Computed values

We ran r²SCAN on BaMg(PO4)F in P2_1/c and found that its ρ_calc is 3.79 g/cm³, its energy above the convex hull of competing phases is 61 meV atom⁻¹ and its cohesive energy is 5.57 eV/atom. When CoAsS in P2_13 is calculated with r²SCAN, the ρ_calc is 6.41 g/cm³, the energy above the convex hull of competing phases is 12 meV atom⁻¹ and the cohesive energy is 3.97 eV/atom. Measurements on it find a density of 6330 kg/m³, or 6.33 g/cm³ (cobaltite). When Nb2O3 in C2/c is calculated with r²SCAN, the ρ_calc is 6.69 g/cm³, the cohesive energy is 6.68 eV/atom and the D(EF) is 0.37 per eV per atom. We ran GGA-PBEsol on Mg2Sn5Te8 in P-3m1 and found that its ρ_calc is 5.73 g/cm³, its energy above the convex hull of competing phases is 76 meV atom⁻¹ and its D(EF) is 0.41 per eV per atom. When RbCdBrCl2 in P4/mbm is calculated with r2SCAN+rVV10, the ρ_calc is 4.06 g/cm³, the energy above the convex hull of competing phases is 18 meV atom⁻¹ and the cohesive energy is 2.92 eV/atom. We ran r²SCAN on Zr4TcPd11 in I4/mmm and found that its ρ_calc is 10.59 g/cm³, its energy above the convex hull of competing phases is 79 meV atom⁻¹, its cohesive energy is 5.35 eV/atom and its D(EF) is 0.68 per eV per atom. We ran r²SCAN on Ti4Pb2C3 in P-3m1 and found that its ρ_calc is 7.67 g/cm³, its cohesive energy is 5.93 eV/atom and its D(EF) is 0.466 per eV per atom. When ThGeO in Cmcm is calculated with r²SCAN, the ρ_calc is 9.59 g/cm³, the cohesive energy is 6.66 eV/atom and the D(EF) is 0.165 per eV per atom. When Cs15KLi16Co7O28(CO4) in P1 is calculated with r2SCAN+U, the ρ_calc is 4.41 g/cm³ and the energy above the convex hull of competing phases is 34 meV atom⁻¹. When Sc8ThGe2S8 in Cmcm is calculated with r²SCAN, the ρ_calc is 4.48 g/cm³, the energy above the convex hull of competing phases is 35 meV atom⁻¹, the cohesive energy is 5.56 eV/atom and the D(EF) is 0.35 per eV per atom. When Ac3FeAl2O9 in C2/m is calculated with r2SCAN+U, the ρ_calc is 8.71 g/cm³ and the energy above the convex hull of competing phases is 8 meV atom⁻¹. When CuCd2AlTe4 in I-42m is calculated with r2SCAN+rVV10, the ρ_calc is 5.60 g/cm³, the energy above the convex hull of competing phases is 14 meV atom⁻¹ and the cohesive energy is 3.01 eV/atom. When breyite (CaSiO3) in P-1 is calculated with r²SCAN, the ρ_calc is 3.08 g/cm³, the energy above the convex hull of competing phases is 14 meV atom⁻¹ and the cohesive energy is 6.30 eV/atom. In experiments on it, the density is 2.909 g/cm³ (wollastonite, at STP). When Cs2SnTeSe2 in C2/m is calculated with r²SCAN, the ρ_calc is 4.26 g/cm³, the energy above the convex hull of competing phases is -3 meV atom⁻¹ and the cohesive energy is 3.03 eV/atom. When MgGaS2Cl in R3m is calculated with r2SCAN+rVV10, the ρ_calc is 3.06 g/cm³, the energy above the convex hull of competing phases is 7 meV atom⁻¹ and the cohesive energy is 3.89 eV/atom. We ran r2SCAN+rVV10 on LiCaMgAl2SbTe4 in P1 and found that its ρ_calc is 3.83 g/cm³, its energy above the convex hull of competing phases is 134 meV atom⁻¹ and its cohesive energy is 3.43 eV/atom. We ran r²SCAN on Sc6B6N2HF in R3m and found that its ρ_calc is 3.69 g/cm³, its cohesive energy is 6.08 eV/atom and its D(EF) is 0.214 per eV per atom. We ran r²SCAN on Sn3V4O16 in C2/m and found that its ρ_calc is 4.41 g/cm³, its energy above the convex hull of competing phases is 133 meV atom⁻¹ and its cohesive energy is 5.29 eV/atom. When WRe3C2 in Pmn2_1 is calculated with r²SCAN, the ρ_calc is 18.09 g/cm³, the cohesive energy is 7.69 eV/atom and the D(EF) is 0.275 per eV per atom. We ran r²SCAN on Ba4Nb2O9 in P6_3/m and found that its ρ_calc is 5.49 g/cm³ and its cohesive energy is 6.25 eV/atom. We ran r²SCAN on Na4Ge2Se in Imma (spin-unpolarized) and found that its ρ_calc is 3.01 g/cm³ and its cohesive energy is 2.71 eV/atom. We ran r2SCAN+rVV10 on Cs2PtGe2 in C2/c (spin-unpolarized) and found that its ρ_calc is 6.14 g/cm³, its cohesive energy is 3.43 eV/atom and its D(EF) is 0.42 per eV per atom. We ran r²SCAN on SrRh6As4 in P-6m2 and found that its ρ_calc is 9.58 g/cm³, its energy above the convex hull of competing phases is 15 meV atom⁻¹, its cohesive energy is 4.85 eV/atom and its D(EF) is 0.48 per eV per atom. When La6WO12 in R-3 is calculated with r²SCAN, the ρ_calc is 6.59 g/cm³, the energy above the convex hull of competing phases is -14 meV atom⁻¹ and the cohesive energy is 6.96 eV/atom. We ran r2SCAN+rVV10 on SrCuSb in P6_3/mmc (spin-unpolarized) and found that its ρ_calc is 5.89 g/cm³ and its cohesive energy is 3.79 eV/atom. We ran r²SCAN on Ba2O(O2) in P4/nmm and found that its ρ_calc is 5.74 g/cm³, its energy above the convex hull of competing phases is 20 meV atom⁻¹ and its cohesive energy is 4.86 eV/atom. We ran r²SCAN on TlGaThSe4 in P4/nbm and found that its ρ_calc is 6.89 g/cm³, its energy above the convex hull of competing phases is 101 meV atom⁻¹ and its cohesive energy is 4.16 eV/atom. We ran r²SCAN on La2IrO4 in I4/mmm and found that its ρ_calc is 8.49 g/cm³, its cohesive energy is 6.50 eV/atom and its D(EF) is 0.198 per eV per atom. When MnGaO3 in Ibca is calculated with r²SCAN, the ρ_calc is 5.63 g/cm³, the energy above the convex hull of competing phases is 10 meV atom⁻¹ and the cohesive energy is 4.99 eV/atom. We ran r2SCAN+rVV10 on AlSi12C12NH in P-3m1 and found that its ρ_calc is 3.12 g/cm³ and its energy above the convex hull of competing phases is 29 meV atom⁻¹. When Os2SiS3 in P-1 is calculated with r2SCAN+rVV10, the ρ_calc is 8.92 g/cm³, the energy above the convex hull of competing phases is 97 meV atom⁻¹ and the cohesive energy is 5.63 eV/atom. When Co2Al5 in P6_3/mmc is calculated with r²SCAN, the ρ_calc is 4.45 g/cm³, the energy above the convex hull of competing phases is -17 meV atom⁻¹, the cohesive energy is 4.32 eV/atom and the D(EF) is 0.12 per eV per atom. In the lab, Co2Al5 (P63/mmc) shows a density of 4.329 g/cm³ (X-ray).